Calculated properties

[r2SCAN] HfO2 in the antipolar Pbca structure, dual-substituted on the cation sublattice with 12.5% La and 6.25% Mo, stress-free, one quasi-random Hf26La4Mo2O64 cell (remark: not checked against measurements): shortest cell edge in the pseudocubic setting = 5.098 angstrom, middle pseudocubic lattice parameter = 5.140 angstrom, longest edge of the pseudocubic cell = 5.298 angstrom
[HSE06 at r2SCAN's lattice] m-hafnium oxide, carbon–hydrogen defect pair (C(O)–H(i)), charge +3, at a 3-fold site of O, C1 symmetry, local vibrational mode: the 2nd highest of 5, a bend or wag of H across its bond to C: harmonic frequency = 1314 cm-1
[r2SCAN] rutile titanium dioxide (P4_2/mnm), yttrium replacing titanium (Y(Ti)): yttrium Bader net charge at a total defect charge of +1 = 2.27 e, yttrium Bader net charge at a total defect charge of -1 = 2.24 e
[r2SCAN-D4//ωB97X-D3(BJ)] gas-phase dissociation SnCl4(py) → SnCl3(py) + Cl, py: pyridine (remark: not checked against measurements): ΔE_diss(0 K) = 3.29 eV
[binary-encounter-Bethe (BEB) theory on Hartree-Fock orbitals with an ωB97M-V threshold] gaseous FeH2(CO)4, name: tetracarbonyldihydridoiron (remark: not checked against measurements; Hartree-Fock's electronic state may differ from DFT's): total electron-impact ionization cross section at 10 eV = 0.106 Å², total electron-impact ionization cross section at 12 eV = 0.433 Å², total electron-impact ionization cross section at 15 eV = 1.16 Å², total electron-impact ionization cross section at 20 eV = 2.83 Å², total electron-impact ionization cross section at 30 eV = 7.09 Å², total electron-impact ionization cross section at 50 eV = 11.5 Å²
[PBEsol + Kubo-Greenwood] hexagonal tantalum nitride (TaN) (P-6m2), randomly placed N vacancies, 11.8 per 100 lattice sites, or 24% of the N sites, atoms at rest, averaged over directions (remark: not checked against measurements; unreliable and perhaps mostly an artifact, as the method gives even the perfect crystal a sizable resistivity; the host has few or slow carriers, so it may be off severalfold): ρ_0 = 476 μΩ cm, residual electrical resistivity normalized by defect concentration = 40 μΩ cm per % of sites
[PBEsol on HSE06 geometries] β-Ga2O3 (C2/m), Ni on Ga's site, charge -1, spin 1, on the Ga site with 6 O at a mean 2.00 Å, about Cs symmetry, nucleus: Ga with 6 O at 1.95 to 2.09 Å, 3.06 Å from the atom with the most spin, mean of 2 alike: C_Q(⁶⁹Ga) = 11.9 MHz, site spin magnetisation (Voronoi-cell integration) = -0.001 electrons
[PBE0-D3(BJ)//ωB97X-D3(BJ)] gas-phase dissociative electron attachment e⁻ + GeMe2Br → GeMeBr + CH3⁻ (remark: not checked against measurements): thermochemical threshold at 0 K = 1.85 eV
[ωB97M-V//ωB97X-D3(BJ)] gaseous RuCpEt(CO)2, name: dicarbonyl(cyclopentadienyl)(ethyl)ruthenium: energy change of the cation on relaxation from the neutral geometry = -0.54 eV
[ωB97X-D3(BJ)] gaseous OsO2Cl⁻, singlet, anion of: chlorodioxoosmium: osmium–oxygen distance (centre to ligand) = 1.699 angstrom, Os–Cl distance = 2.296 angstrom, θ(Cl–Os–O) = 113 degrees, θ(O–Os–O) = 135 degrees
[r2SCAN ΔSCF on r2SCAN+rVV10 geometries] gaseous tris(diethylamido)gallium (Ga(NEt2)3), C atom (bonded to 3 H and C; one of 6 alike), isolated molecule (remark: its lab check passed, but lacked some of these elements): vacuum-referenced C 1s core-level binding energy calibrated against one experimental peak = 290.06 eV, C 1s binding energy shift relative to C bonded to 4 H in gas-phase CH4 = -0.78 eV, initial-state contribution to the carbon 1s chemical shift from carbon with 4 bonded hydrogen neighbours in CH4 vapour = 0.10 eV, final-state contribution to the C 1s core-level shift relative to C bonded to 4 H in gas-phase CH4 = -0.88 eV
[r2SCAN] GaP (F-43m), slip by 1/6[11-2] on (111), in the glide set, under 2% compressive biaxial strain in the plane (remark: not checked against measurements): unstable stacking energy, atoms relaxed only perpendicular to the fault plane = 1554 mJ/m², fractional slip displacement at the energy maximum, relaxed only along the plane normal = 0.5, ideal shear strength (atoms relaxed only normal to the slip plane) = 23.56 GPa, generalized stacking fault energy (GSFE) at the end of the slip path, relaxed only normal to the fault plane = 30.2 mJ/m²